Calculated properties

r2SCAN+rVV10 run on hydroxyl-covered monoclinic ZrO₂(001) with a bridging OH density of 7.5 × 10¹⁴ cm⁻², surface O atom (bonded to 2 Zr, and to Mo of the adsorbate; 0.2 Å below the adsorbate-free surface's top heavy atom) beside the adsorbed product of the step O-H* + MoO2Cl2 → O-MoO2Cl* + HCl, coverage 0.93 × 10¹⁴ cm⁻² (remark: the product may have lower forms) finished: distance from O to its nearest bonded Zr neighbour = 2.09 Å, longest O-Zr bond distance = 2.20 Å, distance from surface O to the bonded Mo atom of the adsorbate = 1.97 Å